crystal, symmetry, case, functional, remark, theoretical electronic band gap [eV], expt.
RbLuZnSe3, Cmcm, -, DD-RSH-CAM with spin-orbit coupling, -, 3.6, -
ordered AlSb0.25As0.75, "P-43m, cubic", -, HSE06 with spin-orbit coupling, -, 1.2, -
Bi1 Gd1 Te1, "P4/nmm, tetragonal", -, HSE06, -, 0.0, -
Ge2 S2 Te1, "Cc, monoclinic", -, HSE06, -, 1.9, -
Bi1 O9 Sb3, "P2_1/m, monoclinic", -, HSE06, -, 3.8, -
Ga3 K2, "I4/mmm, tetragonal", start: r²SCAN, GW (G0W0@r2SCAN), -, 0.9, -
Al5 Pa1 Rh1, "P4/mmm, tetragonal", -, r2SCAN, -, 0.0, -
Br4 Cu1 Ga1, "P-42c, tetragonal", -, DD-r2SCANH with spin-orbit coupling, -, 4.3, -
ordered SnSe0.5S0.5, "Pmn2_1, orthorhombic", -, r2SCAN+rVV10, -, 0.9, -
LaRhF6, R-3, -, r2SCAN, -, 2.6, -
As4 Ge1 Te7, "P-3m1, trigonal", -, HSE06, -, 0.5, -
magnesium cobalt hydride, "P4/nmm, tetragonal", -, HSE06, -, 1.3, "band gap = 2.0 eV (empty Mg p-states to valence band edge, X-ray absorption and emission)"
"chromium(II,III) fluoride", "C2/c, monoclinic", -, r2SCAN, -, 1.1, -
K1 O6 Sb1 W1, "Ima2, orthorhombic", -, r2SCAN, -, 3.4, -
Au1 Ga1 O2, "P6_3/mmc, hexagonal", -, r2SCAN, -, 0.3, -
Ca1 Gd2 O4, "Fd-3m, cubic", -, r2SCAN, -, 4.3, -
NdZnSbO, P4/nmm, -, HSE06, 4f levels left out, 0.8, -
ordered Ga0.5Al0.5Sb, "R3m, rhombohedral", -, DD-r2SCANH with spin-orbit coupling, -, 0.8, -
KNb6Se8, P-3, -, r2SCAN, -, 0.0, -
Nd2GeI2, P-3m1, -, HSE06+D3, 4f levels left out, 0.3, -
tetragonal calcium titanate perovskite, -, -, TASK, -, 3.1, CaTiO3 (Pnma): band gap = 3.4 eV (n-type)
La2 Mn1 O2 Se2, "Cmc2_1, orthorhombic", -, HSE06, -, 2.7, -
langasite-type Sr3Al3TaSi2O14, -, -, HSE06, -, 6.4, -
Cs1 F10 O6 Re3, "P-1, triclinic", -, r2SCAN, -, 3.7, -
Ba2 Bi1 La1 O6, "C2/m, monoclinic", -, HSE06, -, 3.6, "optical gap = 1.77 eV (monoclinic double perovskite, powder, diffuse reflectance)"
Ag1 Cd2 In1 S4, "Pmn2_1, orthorhombic", -, HSE06, -, 1.9, -
I2 O5 Sb4, "P2_1/c, monoclinic", -, DD-r2SCANH with spin-orbit coupling, -, 2.8, -
Ag2 Mg1 Si1 Te4, "I-4, tetragonal", -, DD-RSH-CAM with spin-orbit coupling, -, 1.9, -
Ag2 Ga2 S3 Se1, "C2, monoclinic", -, HSE06, -, 2.0, -
Tl2HgSnS4, I-42m, -, HSE06, -, 1.5, -
Ca4Mg3H14, P-62m, -, DD-r2SCANH, -, 5.3, -
Cs2AgSbBr6 double perovskite, Fm-3m, -, HSE06, -, 1.5, "band gap = 1.64 eV (double perovskite, indirect)"